wurtzite AlN (space group P63mc), Sr on Al's site, net spin 2 μB at charge +1 and 1 μB at charge 0 | HISS + one-dimensional multiphonon theory with HSE06 coupling (remark: from an extrapolated curve; such values missed their lab check badly, and real capture can be far faster) | direct multiphonon hole capture cross-section at 300 K, charge state 0: 3.8e-15 cm²
4H-SiC (space group P63mc), vanadium (V, which isn't a vacancy) on Si's site next to a vacancy of C, on the hexagonal site of C and the hexagonal site of Si, net spin 2 μB at charge +1 and 1 μB at charge 0 | HISS + one-dimensional multiphonon theory with HSE06 coupling (remark: the spin is unsure; from an extrapolated curve; other routes probably dominate; such values missed their lab check badly, and real capture can be far faster) | direct nonradiative multiphonon electron capture cross section at T = 300 K, initial charge state +1: 2.6e-21 cm²
antiferrodistortive strontium titanium oxide, Os at the Ti position, overall spin moment 2 μB when the defect charge is +2, 3 μB when it is +1 | r2SCAN + one-dimensional multiphonon theory with HSE06 coupling (remark: the carrier changes its orbital on the way; depends on the cell's size; may include a distortion of the host itself; from an extrapolated curve; such values missed their lab check badly, and real capture can be far faster) | direct multiphonon hole capture cross-section at 300 K, charge state +1: 2.1e-16 cm²
monoclinic HfO2 (space group P21/c), W on Hf's site next to interstitial H, net spin 1 μB at charge +2 and 2 μB at charge +1, in a metastable form at charge +1 | HISS + one-dimensional multiphonon theory with HSE06 coupling (remark: the pair isn't bound at some charges; other routes probably dominate; such values missed their lab check badly, and real capture can be far faster) | direct nonradiative multiphonon electron capture cross section at T = 300 K, initial charge state +2: 2.7e-20 cm²
beta-silicon nitride, C-vacancy pair (C_Si–V_N), 3-fold Si-coordinated N site, mean distance 1.74 Å, total magnetic moment 1 μB for q = -2 and 0 μB for q = -3, metastable configuration for q = -2 | r2SCAN + one-dimensional multiphonon theory with HSE06 coupling (remark: it has rearranged away from the named sites; the same atoms are lower as another defect; the repulsion is overstated; depends on where the coupling is taken; such values missed their lab check badly, and real capture can be far faster) | direct nonradiative multiphonon electron capture cross section at T = 300 K, initial charge state -2: 3.9e-22 cm²
beta-gallia, vacancy-H pair (V_Ga–H_i), 4-fold O-coordinated Ga site, mean distance 1.84 Å, total magnetic moment 1 μB for q = -1 and 0 μB for q = -2, metastable configuration for q = -2 | HSE06 + one-dimensional multiphonon theory (remark: the host also self-traps holes; from an extrapolated curve; other routes probably dominate; such values missed their lab check badly, and real capture can be far faster) | direct multiphonon hole capture cross-section at 300 K, charge state -2: 9.2e-16 cm² | direct multiphonon hole capture cross-section at 150 K, charge state -2: 6.7e-16 cm² | direct multiphonon hole capture cross-section at 450 K, charge state -2: 1.7e-15 cm² | nonradiative hole capture coefficient at 300 K, direct multiphonon emission, for a centre initially in charge state -2: 5.5e-09 cm³/s | thermal activation energy of σ_p near 300 K, hole capture by the defect in charge state -2: 0.03 eV
α-aluminium oxide, Mo interstitial defect, overall spin moment 2 μB when the defect charge is +2, 1 μB when it is +1 | r2SCAN + one-dimensional multiphonon theory with HSE06 coupling (remark: from an extrapolated curve; other routes probably dominate; such values missed their lab check badly, and real capture can be far faster) | direct nonradiative multiphonon electron capture cross section at T = 300 K, initial charge state +2: 3.3e-19 cm²
wurtzite GaN (space group P63mc), B on Ga's site next to a vacancy of N, net spin 0 μB at charge +3 and 1 μB at charge +2 | HISS + one-dimensional multiphonon theory with HSE06 coupling (remark: one charge is never the lowest (negative U); the repulsion is overstated; such values missed their lab check badly, and real capture can be far faster) | direct multiphonon hole capture cross-section at 300 K, charge state +2: 3.6e-20 cm²
IGZO (space group P2/m, #10), Si-vacancy pair (Si_Ga–V_Ga), no cation disorder, net spin moment 1 μB in charge state -1 and 0 μB in charge state -2, charge state -1 being a metastable configuration | HSE06 + one-dimensional multiphonon theory (remark: one charge is never the lowest (negative U); from an extrapolated curve; near or past the s-wave limit, so it only shows fast capture; depends on where the coupling is taken; such values missed their lab check badly, and real capture can be far faster) | direct multiphonon hole capture cross-section at 300 K, charge state -2: 1.7e-14 cm² | direct multiphonon hole capture cross-section at 150 K, charge state -2: 1.8e-14 cm² | direct multiphonon hole capture cross-section at 450 K, charge state -2: 2.2e-14 cm² | nonradiative hole capture coefficient at 300 K, direct multiphonon emission, for a centre initially in charge state -2: 1.4e-07 cm³/s | thermal activation energy of σ_p near 300 K, hole capture by the defect in charge state -2: 0.01 eV
cubic yttrium(III) oxide, Mn at the Y position, on Y bonded to 6 O at 2.28 Å on average, magnetization 4 μB per cell at charge 0 and 5 μB per cell at charge -1 | HSE06 + one-dimensional multiphonon theory (remark: the carrier changes its orbital on the way; other routes probably dominate; depends on where the coupling is taken; such values missed their lab check badly, and real capture can be far faster) | direct nonradiative multiphonon electron capture cross section at T = 300 K, initial charge state 0: 1.9e-20 cm² | direct nonradiative multiphonon electron capture cross section at T = 150 K, initial charge state 0: 8.9e-21 cm² | direct nonradiative multiphonon electron capture cross section at T = 450 K, initial charge state 0: 4.1e-20 cm² | electron capture coefficient C_n at 300 K by direct multiphonon capture, initial charge state 0: 3.1e-13 cm³/s | E_σ for electron capture near 300 K, initial charge state q = 0: 0.05 eV
rutile GeO2 (space group P42/mnm), Fe on Ge's site, net spin 2 μB at charge 0 and 3 μB at charge -1, in a metastable form at charge -1 | HSE06 + one-dimensional multiphonon theory (remark: a lower electronic state was found; other routes probably dominate; such values missed their lab check badly, and real capture can be far faster) | direct multiphonon hole capture cross-section at 300 K, charge state -1: 6.1e-21 cm² | direct multiphonon hole capture cross-section at 150 K, charge state -1: 9.8e-21 cm² | direct multiphonon hole capture cross-section at 450 K, charge state -1: 5.7e-21 cm² | nonradiative hole capture coefficient at 300 K, direct multiphonon emission, for a centre initially in charge state -1: 6.3e-14 cm³/s | thermal activation energy of σ_p near 300 K, hole capture by the defect in charge state -1: -0.01 eV
anatase titania, Co at the Ti position, total spin moment of 3 μB in the +2 charge state and 2 μB in the +1 charge state, with a metastable structure in the +1 charge state | DD-r2SCAN + one-dimensional multiphonon theory with HSE06 coupling (remark: the same atoms are lower as another defect; the spin is unsure; the carrier changes its orbital on the way; the host also self-traps holes; from an extrapolated curve; such values missed their lab check badly, and real capture can be far faster) | direct multiphonon hole capture cross-section at 300 K, charge state +1: 6.7e-16 cm²
monoclinic zirconium oxide (space group P2_1/c, #14), Pt at the Zr position, total spin moment of 1 μB in the -1 charge state and 0 μB in the -2 charge state, with a metastable structure in the -2 charge state | HISS + one-dimensional multiphonon theory with HSE06 coupling (remark: one charge is never the lowest (negative U); depends on where the coupling is taken; such values missed their lab check badly, and real capture can be far faster) | direct nonradiative multiphonon electron capture cross section at T = 300 K, initial charge state -1: 9.7e-18 cm²
hafnon (hafnium orthosilicate), Fe at the Hf position, total spin moment of 7 μB in the +1 charge state and 6 μB in the 0 charge state, with a metastable structure in the +1 charge state | DD-r2SCAN + one-dimensional multiphonon theory with HSE06 coupling (remark: the spin is unsure; from an extrapolated curve; near or past the s-wave limit, so it only shows fast capture; such values missed their lab check badly, and real capture can be far faster) | direct multiphonon hole capture cross-section at 300 K, charge state 0: 1.2e-13 cm²
silicon, Zn-O pair (Zn_Si–O_i), total spin moment of 0 μB in the 0 charge state and 1 μB in the -1 charge state, with a metastable structure in the 0 charge state | HSE06 + one-dimensional multiphonon theory (remark: from an extrapolated curve; such values missed their lab check badly, and real capture can be far faster) | direct nonradiative multiphonon electron capture cross section at T = 300 K, initial charge state 0: 2.1e-14 cm² | direct nonradiative multiphonon electron capture cross section at T = 150 K, initial charge state 0: 3.5e-14 cm² | direct nonradiative multiphonon electron capture cross section at T = 450 K, initial charge state 0: 1.5e-14 cm² | electron capture coefficient C_n at 300 K by direct multiphonon capture, initial charge state 0: 4.4e-07 cm³/s | E_σ for electron capture near 300 K, initial charge state q = 0: -0.02 eV
cadmium telluride, Cr at the Cd position, overall spin moment 3 μB when the defect charge is +1, 4 μB when it is 0 | HSE06 + one-dimensional multiphonon theory (remark: from an extrapolated curve; such values missed their lab check badly, and real capture can be far faster) | direct multiphonon hole capture cross-section at 300 K, charge state 0: 7.2e-15 cm² | direct multiphonon hole capture cross-section at 150 K, charge state 0: 4.5e-15 cm² | direct multiphonon hole capture cross-section at 450 K, charge state 0: 7.3e-15 cm² | nonradiative hole capture coefficient at 300 K, direct multiphonon emission, for a centre initially in charge state 0: 9.5e-08 cm³/s | thermal activation energy of σ_p near 300 K, hole capture by the defect in charge state 0: 0.01 eV
gallium(III) arsenide, O-vacancy pair (O_As–V_As), overall spin moment 0 μB when the defect charge is 0, 1 μB when it is -1 | r2SCAN + one-dimensional multiphonon theory with HSE06 coupling (remark: one charge is never the lowest (negative U); the same atoms are lower as another defect; such values missed their lab check badly, and real capture can be far faster) | direct nonradiative multiphonon electron capture cross section at T = 300 K, initial charge state 0: 9.7e-17 cm²
MgO (space group Fm-3m), Co on Mg's site, net spin 0 μB at charge +1 and 1 μB at charge 0, in a metastable form at charge 0 | r2SCAN + one-dimensional multiphonon theory with HSE06 coupling (remark: the spin is unsure; a lower electronic state was found; a real capture probably passes through an excited state; other routes probably dominate; depends on where the coupling is taken; such values missed their lab check badly, and real capture can be far faster) | direct multiphonon hole capture cross-section at 300 K, charge state 0: 6.3e-21 cm²
rutile stannic oxide (space group P4_2/mnm, #136), Cd at the Sn position, total spin moment of 3 μB in the +1 charge state and 2 μB in the 0 charge state, with a metastable structure in the 0 charge state | HSE06 + one-dimensional multiphonon theory (remark: from an extrapolated curve; other routes probably dominate; such values missed their lab check badly, and real capture can be far faster) | direct nonradiative multiphonon electron capture cross section at T = 300 K, initial charge state +1: 9.5e-24 cm² | direct nonradiative multiphonon electron capture cross section at T = 150 K, initial charge state +1: 2.3e-24 cm² | direct nonradiative multiphonon electron capture cross section at T = 450 K, initial charge state +1: 7.6e-23 cm² | electron capture coefficient C_n at 300 K by direct multiphonon capture, initial charge state +1: 2.3e-16 cm³/s | E_σ for electron capture near 300 K, initial charge state q = +1: 0.10 eV
germanium, Al-In pair (Al_Ge–In_Ge), overall spin moment 1 μB when the defect charge is -1, 0 μB when it is -2 | r2SCAN + one-dimensional multiphonon theory with HSE06 coupling (remark: the pair isn't bound at some charges; from an extrapolated curve; other routes probably dominate; such values missed their lab check badly, and real capture can be far faster) | direct multiphonon hole capture cross-section at 300 K, charge state -2: 1.1e-17 cm²
HZO (space group Pc, #7), Ta-H pair (Ta_Hf–H_i), total spin moment of 1 μB in the -1 charge state and 0 μB in the -2 charge state, with a metastable structure in the -2 charge state | DD-r2SCAN + one-dimensional multiphonon theory with HSE06 coupling (remark: a lower electronic state was found; such values missed their lab check badly, and real capture can be far faster) | direct nonradiative multiphonon electron capture cross section at T = 300 K, initial charge state -1: 4.2e-17 cm²